CCSD(T)//ωB97X-D3(BJ) gives the gas-phase ion-pair formation e⁻ + SiH3(nBu) → SiH3⁻ + nBu⁺ (rearranged) + e⁻ (remark: not checked against measurements) a 0 K thermochemical limit for the reaction of 9.37 eV.